Computed values

We ran RPBE on CoNiGeSi [Pm] (-2.4% uniaxial strain along [100], other dimensions held) and found that its average DOS within approximately ±0.2 eV of the Fermi level is 0.380 states/eV per atom, its energy difference ΔE with respect to the unstrained lattice is 5.528 meV per atom and its applied uniaxial stress (σ > 0 for tension) is -6.133 GPa.

We ran PBEsol on Ti [Fm-3m] and found that its average DOS within approximately ±0.2 eV of the Fermi level is 1.647 states/eV per atom, its mean magnitude of the group velocity on the Fermi surface is 3.562 10⁵ m/s, its G_VRH is 37.15 GPa, its Hill Young's modulus EH is 100.8 GPa, its C11 is 141.9 GPa and its C12 is 104.2 GPa. In the lab, Ti (P63/mmc) shows a shear modulus of 43.8 GPa (293 K, isotropic aggregate). In the lab, Ti (hcp) shows a Young's modulus of 116 GPa (average).

When a free-standing 2D crystal of MoReS4 (biaxial strain ε∥ = +4%) is calculated with PBE+SOC, the average DOS within approximately ±0.2 eV of the Fermi level is 0.453 states/eV per atom.

When FeSb [P63/mmc] is calculated with PBE (remark: not the ground state), the average DOS within approximately ±0.2 eV of the Fermi level is 0.967 states/eV per atom, the spin polarization near the Fermi level is -44.40 % and the highest spin magnetic moment among all atomic sites is 1.378 μB.

When ordered Sn0.5Si1.5GeC [Pm] is calculated with r²SCAN, the average DOS within approximately ±0.2 eV of the Fermi level is 0.035 states/eV per atom.

When InAl5 [P2/m] is calculated with LDA (VWN) (remark: doubtful: the k-mesh, or the interpolation on it, may be too coarse), the average DOS within approximately ±0.2 eV of the Fermi level is 0.369 states/eV per atom.

We ran PBEsol on Zr2NbCN2 [Imm2] and found that its average DOS within approximately ±0.2 eV of the Fermi level is 0.330 states/eV per atom.

When Al2Cu [P-3m1] (+2% biaxial strain in the (0001) plane) is calculated with PBE, the average DOS within approximately ±0.2 eV of the Fermi level is 0.238 states/eV per atom.

When AuZn [P63/mmc] is calculated with LDA (remark: doubtful), the average DOS within approximately ±0.2 eV of the Fermi level is 0.276 states/eV per atom and the mean magnitude of the group velocity on the Fermi surface is 10.18 10⁵ m/s.

When ordered LiCaSb0.5As0.5 [Pmm2] is calculated with revPBE, the average DOS within approximately ±0.2 eV of the Fermi level is 0.175 states/eV per atom.

We ran PBE on ordered HgSe0.5Te0.5 [R-3m] (under 1 GPa) and found that its average DOS within approximately ±0.2 eV of the Fermi level is 0.588 states/eV per atom and its mean magnitude of the group velocity on the Fermi surface is 6.257 10⁵ m/s.

We ran PBE on CuZn2Te3 [P3m1] (under 2 GPa) and found that its average DOS within approximately ±0.2 eV of the Fermi level is 0.376 states/eV per atom.

We ran r²SCAN on ScP2 [P6/mmm] and found that its average DOS within approximately ±0.2 eV of the Fermi level is 0.439 states/eV per atom and its mean magnitude of the group velocity on the Fermi surface is 8.866 10⁵ m/s.

When body-centered cubic K (under 4 GPa) is calculated with revPBE, the average DOS within approximately ±0.2 eV of the Fermi level is 0.677 states/eV per atom, the mean magnitude of the group velocity on the Fermi surface is 7.950 10⁵ m/s, the isotropically averaged Drude plasma energy is 4.771 eV and the ρ × λ (directional average) is 16.87 10⁻¹⁶ Ω m². Experiment gives K (bcc, Im-3m) at ambient pressure a plasma energy of 3.72 eV (optical).

We ran PBE on BAs [P63/mmc] and found that its average DOS within approximately ±0.2 eV of the Fermi level is 0.323 states/eV per atom, its mean magnitude of the group velocity on the Fermi surface is 11.16 10⁵ m/s and its ΔE relative to the ZB phase is 994.9 meV per atom.

We ran LDA on CaTiB4C4 [P4/m] ((001) in-plane biaxial strain of -3%, no out-of-plane cell relaxation) and found that its average DOS within approximately ±0.2 eV of the Fermi level is 0.136 states/eV per atom.

When TiN (+0.75% equibiaxial strain in (001)) is calculated with LDA, the average DOS within approximately ±0.2 eV of the Fermi level is 0.413 states/eV per atom and the mean magnitude of the group velocity on the Fermi surface is 7.154 10⁵ m/s.

We ran LDA on a free-standing 2D crystal of MoReS3Se (uniaxial Δa/a0 = +0.75%, with a the shortest lattice vector) and found that its average DOS within approximately ±0.2 eV of the Fermi level is 0.485 states/eV per atom.

When NbWVSi6 [Fmm2] is calculated with revTPSS, the average DOS within approximately ±0.2 eV of the Fermi level is 0.318 states/eV per atom.

When CuIn4AuSn4 [C2] is calculated with PBE, the average DOS within approximately ±0.2 eV of the Fermi level is 0.443 states/eV per atom.

We ran PBE on B2 NiAl [Pm-3m] (+0.8% equibiaxial strain in (110)) and found that its average DOS within approximately ±0.2 eV of the Fermi level is 0.419 states/eV per atom, its mean magnitude of the group velocity on the Fermi surface is 7.273 10⁵ m/s, its energy difference ΔE with respect to the unstrained lattice is 1.484 meV per atom and its average in-plane stress (tensile positive) is 2.389 GPa.

When TaW2Mo2 [I4/mmm] is calculated with PBE, the average DOS within approximately ±0.2 eV of the Fermi level is 0.376 states/eV per atom.

We ran PBE on Ni4MnCu3 [I4/mmm] and found that its average DOS within approximately ±0.2 eV of the Fermi level is 0.965 states/eV per atom, its spin polarization near the Fermi level is -32.41 % and its highest spin magnetic moment among all atomic sites is 3.257 μB.

We ran PBE on tetragonal WSi2 [I4/mmm] (-1.2% equibiaxial strain in (001)) and found that its average DOS within approximately ±0.2 eV of the Fermi level is 0.097 states/eV per atom, its energy difference ΔE with respect to the unstrained lattice is 6.412 meV per atom and its average in-plane stress (tensile positive) is -6.334 GPa.